Simulation summary

formula	space group	theory	result
CdMn2UO6	R3	r2SCAN+U+rVV10	ΔH_f -2.42 eV atom⁻¹
Ti2FeCoSi	Imm2	r2SCAN	magnetic moment 0.27 μB/atom
Fr6Te2S	I4/mmm	r2SCAN+rVV10, harmonic	r2SCAN wavenumber of the lowest Γ-point optical phonon (negative when imaginary) 19 cm-1; highest q = 0 phonon frequency from the analytic part of the r2SCAN dynamical matrix 146 cm-1; r2SCAN minimum phonon frequency ω_min over cell-doubling modes (< 0 if imaginary) 9 cm-1; phonon ω_min (r2SCAN, negative if imaginary, else 0) 0 cm-1; maximum phonon energy ħω_max (r²SCAN) 160 cm-1; mean phonon wavenumber at the r²SCAN level 56 cm-1
Ti2MnNiSi2	P2_1/m	r2SCAN+rVV10	bulk modulus B 158 GPa
SrSnO	P2_1/m	r2SCAN	volume 24.1 Å³/atom
BaMn2N2	I4/mmm	HSE06	volume 15.1 Å³/atom
NiN2O2F4	C2/m	r2SCAN+rVV10	volume 11.4 Å³/atom
Cd2AuSbS4	P-3m1	HSE06	calculated lowest direct bandgap 1.70 eV
La2Ni2Se5	Pnma	r2SCAN+rVV10	maximum atomic magnetic moment μ_max 1.24 μB; magnetization 0.00 T; magnitude of the spin polarization at the Fermi level 0.00 %
YCuO2	P4/mmm	derived from the RPA on formation and cohesion (on r2SCAN's orbitals)	formation energy per oxygen atom in the random phase approximation -4.43 eV
Fe2CuGe	F-43m	r2SCAN	magnetic moment 0.00 μB/atom
Bi2SnO4	P4mm	r2SCAN+rVV10	mass per unit volume 8.20 g/cm3; decomposition energy (negative if stable) 239 meV atom⁻¹; crystal binding energy relative to isolated atoms 4.11 eV atom⁻¹
KBa2SrCrTiRu2O12	R3m	r2SCAN	ΔH_f -2.41 eV atom⁻¹
Y2Ni2S5	P4/mmm	r2SCAN+rVV10	volume 20.9 Å³/atom
Bi2IrO5	C2/c	r2SCAN+rVV10	mass per unit volume 10.62 g/cm3; decomposition energy (negative if stable) 34 meV atom⁻¹; crystal binding energy relative to isolated atoms 4.55 eV atom⁻¹; N(E_F) 0.20 per eV per atom
Ga3SbTe3	R3m	r2SCAN+rVV10	shear modulus G 25 GPa; modulus of elasticity in tension 62 GPa
Ti4CrFeC4H2	P4mm	r2SCAN	calculated electronic band gap 0.00 eV
LiBiSe2	Fd-3m	r2SCAN+rVV10	ΔH_f -0.83 eV atom⁻¹
Ta9Ir2Cu(11-22)	P-3c1	r2SCAN	surface energy σ 3.00 J m⁻²
LuGa3O6	R3	r2SCAN	mass per unit volume 7.58 g/cm3; decomposition energy (negative if stable) 95 meV atom⁻¹; crystal binding energy relative to isolated atoms 5.45 eV atom⁻¹
LaAlO3	P-1	r2SCAN	magnetic moment 0.00 μB/atom
SrAgAl	Pmma	r2SCAN	volume 25.3 Å³/atom
NbPdS3	Immm	r2SCAN+rVV10	maximum atomic magnetic moment μ_max 0.21 μB; magnetization 0.00 T; magnitude of the spin polarization at the Fermi level 0.00 %; energy of the lowest non-ferromagnetic order relative to the ferromagnetic state -5 meV per magnetic atom
Bi2As2Se3	R-3m	r2SCAN+D4	shear modulus G 23 GPa; modulus of elasticity in tension 57 GPa